First-principles data

1. amorphous SiO2 with 1.4 × 10¹⁴ free OH groups/cm², etch step (*O)SiF3 + HF(g) + H2O(g) → *OH + H2O(g) + SiF4(g) (HF breaking the last Si-O back bond, with H2O as the proton's relay; once the site has reacted with 2 HF), Si center with bond distances of 1.56, 1.57 and 1.58 Å to F and 1.59 Å to O before reaction, 1.59 Å bond cleaved, 1.45 nm² simulation cell: r2SCAN+rVV10 (remark: this method missed its lab check on barriers; a higher saddle may lie on the way; one patch of a glass that a learned potential made; one site of one small amorphous model; the barrier may be largely the molecule's release from another site; the saddle covers only a later part of the step; the surface is metastable, as it has a lower form) ΔE‡ relative to the adsorbed reactants 1.36 eV, overall activation energy (maximum energy rise from any state to any later state, desorption included) 2.11 eV